Computed values

compound  case  method  remark  result
Rh(211) with adsorbed CO  -  detailed balance with unit sticking on r2SCAN+rVV10//rev-vdW-DF2  the same calculation in rev-vdW-DF2 missed its lab check on binding energies; the slab's lower magnetic state isn't used  log10 of the desorption rate constant in s⁻¹ at 200 °C -8.8; log10 of the desorption rate constant in s⁻¹ at 300 °C -4.5; log10 of the desorption rate constant in s⁻¹ at 400 °C -1.6
pristine Mo(110)  Ru atom (in C8H10O2Ru; bonded to 6 C, and to 3 Mo of the surface) of the adsorbed product of the step Ru(dmbd)(CO)3 → Ru(dmbd)(CO)2* + CO* (dmbd = 2,3-dimethylbutadiene), coverage 0.89 per nm²  RPBE ΔSCF on r2SCAN+rVV10 geometries  its lab check passed, but had no case like this; its calibration, in a metal, may not carry over; the product may have lower forms; less sure for a transition metal in a compound  Ru 3d5/2 core-electron binding energy (CEBE) from EF on a scale anchored to one measured line 280.25 eV